Calculated properties

* interstitial O in a-InGaZnO₄ cooled at a rate of 3 K ps⁻¹, site with a peroxide configuration at q = 0, O–Ga = 1.98 Å and O–In = 2.13 Å on one O, O–Zn = 2.01 Å and O–In = 2.23 Å on the other: HISS (remark: a learned potential made the glass; not checked against measurements, and a related check on crystals missed; one site in one model) transition level ε(0/2−) measured down from the CBM 1.32 eV, transition level ε(0/2−) measured from the VBM 2.23 eV